Crystal & Space group & Functional & Result \\
\hline
SrAu6Ge & R-3m & DFT (r2SCAN) & absolute value of eQV_zz/h at the germanium nucleus 66.0 MHz; maximum germanium nuclear quadrupole resonance (NQR) frequency 11.0 MHz \\
rhombohedral Mg$_2$Rh$_3$In$_2$ & R$\bar{3}$m & DFT (r2SCAN) & absolute value of eQV_zz/h at the indium nucleus 221 MHz; maximum indium nuclear quadrupole resonance (NQR) frequency 36.8 MHz \\
tetragonal BaPd$_2$AsP & I4/mmm & DFT (r2SCAN) & absolute value of eQV_zz/h at the arsenic nucleus 94.6 MHz; maximum arsenic nuclear quadrupole resonance (NQR) frequency 47.3 MHz; principal EFG component V$_{zz}$ at the P site -6.42 ×10²¹ V/m²; P-site field-gradient asymmetry parameter 0.00 \\
triclinic AsS$_5$Cl & P1 & r²SCAN+rVV10 & absolute value of eQV_zz/h at the chlorine nucleus 50.8 MHz; maximum chlorine nuclear quadrupole resonance (NQR) frequency 25.4 MHz \\
NaBeGaCl4 & P21/m & DFT (r2SCAN) & absolute value of eQV_zz/h at the beryllium nucleus 0.128 MHz; maximum beryllium nuclear quadrupole resonance (NQR) frequency 0.064 MHz; principal EFG component V$_{zz}$ at the Ga site -1.57 ×10²¹ V/m²; Ga-site field-gradient asymmetry parameter 0.38; absolute value of eQV_zz/h at the gallium nucleus 6.48 MHz; maximum gallium nuclear quadrupole resonance (NQR) frequency 3.32 MHz \\
tetragonal Ti$_5$PdZn$_2$ & I4/mmm & DFT (r2SCAN) & absolute value of eQV_zz/h at the zinc nucleus 14.5 MHz; maximum zinc nuclear quadrupole resonance (NQR) frequency 4.36 MHz \\
tetragonal LaRuRhAs$_2$ & I$\bar{4}$m2 & DFT (r2SCAN) & absolute value of eQV_zz/h at the ruthenium nucleus 2.55 MHz; maximum ruthenium nuclear quadrupole resonance (NQR) frequency 0.766 MHz; principal EFG component V$_{zz}$ at the Rh site 2.02 ×10²¹ V/m²; Rh-site field-gradient asymmetry parameter 0.00; principal EFG component V$_{zz}$ at the As site -2.06 ×10²¹ V/m²; As-site field-gradient asymmetry parameter 0.63 \\
hexagonal NaHg$_2$O$_2$Cl & P6$_2$22 & DFT (r2SCAN) & absolute value of eQV_zz/h at the oxygen nucleus 8.21 MHz; maximum oxygen nuclear quadrupole resonance (NQR) frequency 2.34 MHz; principal EFG component V$_{zz}$ at the Cl site -1.65 ×10²¹ V/m²; Cl-site field-gradient asymmetry parameter 0.03; absolute value of eQV_zz/h at the chlorine nucleus 3.25 MHz; maximum chlorine nuclear quadrupole resonance (NQR) frequency 1.63 MHz \\
monoclinic RbPuO(AsO$_4$) & C2/c & r²SCAN+U & absolute value of eQV_zz/h at the arsenic nucleus 8.19 MHz; maximum arsenic nuclear quadrupole resonance (NQR) frequency 4.49 MHz \\
tetragonal Sr$_2$CrPd$_3$As$_4$ & P$\bar{4}$m2 & DFT (r2SCAN) & absolute value of eQV_zz/h at the chromium nucleus 0.322 MHz; maximum chromium nuclear quadrupole resonance (NQR) frequency 0.161 MHz \\
tetragonal Ba$_2$Pd$_4$SbAs$_3$ & P$\bar{4}$m2 & DFT (r2SCAN) & absolute value of eQV_zz/h at the antimony nucleus 319 MHz; maximum antimony nuclear quadrupole resonance (NQR) frequency 95.7 MHz \\
monoclinic LaPdAu$_{11}$ & C2/m & DFT (r2SCAN) & absolute value of eQV_zz/h at the palladium nucleus 101 MHz; maximum palladium nuclear quadrupole resonance (NQR) frequency 29.6 MHz \\
tetragonal CaNiAlSi$_2$ & I$\bar{4}$m2 & DFT (r2SCAN) & absolute value of eQV_zz/h at the nickel nucleus 1.93 MHz; maximum nickel nuclear quadrupole resonance (NQR) frequency 0.964 MHz; principal EFG component V$_{zz}$ at the Al site -0.92 ×10²¹ V/m²; Al-site field-gradient asymmetry parameter 0.00; absolute value of eQV_zz/h at the aluminum nucleus 3.27 MHz; maximum aluminum nuclear quadrupole resonance (NQR) frequency 0.981 MHz \\
monoclinic LiCaGdS$_3$ & C2/m & DFT (r2SCAN) & absolute value of eQV_zz/h at the calcium nucleus 1.30 MHz; maximum calcium nuclear quadrupole resonance (NQR) frequency 0.253 MHz; principal EFG component V$_{zz}$ at the Gd site 0.69 ×10²¹ V/m²; Gd-site field-gradient asymmetry parameter 0.38; absolute value of eQV_zz/h at the gadolinium nucleus 21.3 MHz; maximum gadolinium nuclear quadrupole resonance (NQR) frequency 10.9 MHz \\
Li2BaNb2O7 & C2/m & DFT (r2SCAN) & absolute value of eQV_zz/h at the barium nucleus 8.59 MHz; maximum barium nuclear quadrupole resonance (NQR) frequency 4.43 MHz; principal EFG component V$_{zz}$ at the Nb site -4.88 ×10²¹ V/m²; Nb-site field-gradient asymmetry parameter 0.21; absolute value of eQV_zz/h at the niobium nucleus 37.8 MHz; maximum niobium nuclear quadrupole resonance (NQR) frequency 6.27 MHz \\
Ca3Zn2In2 & Cmmm & DFT (r2SCAN) & absolute value of eQV_zz/h at the indium nucleus 76.2 MHz; maximum indium nuclear quadrupole resonance (NQR) frequency 12.5 MHz \\
CaTaRh2 & P4/mmm & DFT (r2SCAN) & absolute value of eQV_zz/h at the tantalum nucleus 241 MHz; maximum tantalum nuclear quadrupole resonance (NQR) frequency 51.6 MHz; principal EFG component V$_{zz}$ at the Rh site -5.44 ×10²¹ V/m²; Rh-site field-gradient asymmetry parameter 0.00 \\
tetragonal CmPdCuSi$_2$ & I$\bar{4}$m2 & DFT (r2SCAN) & absolute value of eQV_zz/h at the copper nucleus 0.797 MHz; maximum copper nuclear quadrupole resonance (NQR) frequency 0.403 MHz; principal EFG component V$_{zz}$ at the Si site 0.99 ×10²¹ V/m²; Si-site field-gradient asymmetry parameter 0.41 \\
Cs2TcBrCl5 & I4mm & r²SCAN+rVV10 & absolute value of eQV_zz/h at the technetium nucleus 3.04 MHz; maximum technetium nuclear quadrupole resonance (NQR) frequency 0.507 MHz; principal EFG component V$_{zz}$ at the Br site 32.2 ×10²¹ V/m²; Br-site field-gradient asymmetry parameter 0.00; absolute value of eQV_zz/h at the bromine nucleus 241 MHz; maximum bromine nuclear quadrupole resonance (NQR) frequency 120 MHz \\
monoclinic Hf$_4$MnCuP$_2$ & Pm & DFT (r2SCAN) & absolute value of eQV_zz/h at the copper nucleus 19.9 MHz; maximum copper nuclear quadrupole resonance (NQR) frequency 11.3 MHz \\
CaLu2O4 & Cmcm & DFT (r2SCAN) & absolute value of eQV_zz/h at the lutetium nucleus 1170 MHz; maximum lutetium nuclear quadrupole resonance (NQR) frequency 238 MHz \\
Zr2Ru & I4/mmm & DFT (r2SCAN) & absolute value of eQV_zz/h at the ruthenium nucleus 7.53 MHz; maximum ruthenium nuclear quadrupole resonance (NQR) frequency 2.26 MHz \\
CsMgMnBr5 & C2/c & r²SCAN+U+rVV10 & absolute value of eQV_zz/h at the magnesium nucleus 6.75 MHz; maximum magnesium nuclear quadrupole resonance (NQR) frequency 1.82 MHz; principal EFG component V$_{zz}$ at the Mn site -1.39 ×10²¹ V/m²; Mn-site field-gradient asymmetry parameter 0.74; absolute value of eQV_zz/h at the manganese nucleus 11.1 MHz; maximum manganese nuclear quadrupole resonance (NQR) frequency 3.06 MHz \\
tetragonal La$_2$PdN$_2$ & I4/mmm & DFT (r2SCAN) & absolute value of eQV_zz/h at the nitrogen nucleus 1.40 MHz; maximum nitrogen nuclear quadrupole resonance (NQR) frequency 1.05 MHz \\
tetragonal Pt$_2$MnGa & P4/mmm & DFT (r2SCAN) & absolute value of eQV_zz/h at the gallium nucleus 1.59 MHz; maximum gallium nuclear quadrupole resonance (NQR) frequency 0.796 MHz \\
ZrNiSi2 & Cmcm & DFT (r2SCAN) & absolute value of eQV_zz/h at the nickel nucleus 3.37 MHz; maximum nickel nuclear quadrupole resonance (NQR) frequency 1.88 MHz \\
BaSrPd4Sn2 & P-6m2 & DFT (r2SCAN) & absolute value of eQV_zz/h at the strontium nucleus 50.5 MHz; maximum strontium nuclear quadrupole resonance (NQR) frequency 8.42 MHz; principal EFG component V$_{zz}$ at the Sn site 15.9 ×10²¹ V/m²; Sn-site field-gradient asymmetry parameter 0.00 \\
tetragonal CuMg$_{14}$AlO$_{16}$ & P4/mmm & DFT (r2SCAN) & absolute value of eQV_zz/h at the aluminum nucleus 10.8 MHz; maximum aluminum nuclear quadrupole resonance (NQR) frequency 3.23 MHz \\
SrGdCuTe2Se & Cmcm & r²SCAN+rVV10 & absolute value of eQV_zz/h at the gadolinium nucleus 79.9 MHz; maximum gadolinium nuclear quadrupole resonance (NQR) frequency 40.9 MHz; principal EFG component V$_{zz}$ at the Cu site -0.42 ×10²¹ V/m²; Cu-site field-gradient asymmetry parameter 0.67; absolute value of eQV_zz/h at the copper nucleus 2.23 MHz; maximum copper nuclear quadrupole resonance (NQR) frequency 1.20 MHz \\
CrNi14Ga & P4/mmm & DFT (r2SCAN) & absolute value of eQV_zz/h at the gallium nucleus 0.378 MHz; maximum gallium nuclear quadrupole resonance (NQR) frequency 0.189 MHz \\
tetragonal Sr$_2$MnPd$_3$As$_4$ & P$\bar{4}$m2 & DFT (r2SCAN) & absolute value of eQV_zz/h at the manganese nucleus 11.0 MHz; maximum manganese nuclear quadrupole resonance (NQR) frequency 3.29 MHz \\
hexagonal AlTa$_3$S$_6$ & P6$_3$/mcm & DFT (r2SCAN) & absolute value of eQV_zz/h at the sulfur nucleus 7.16 MHz; maximum sulfur nuclear quadrupole resonance (NQR) frequency 3.61 MHz \\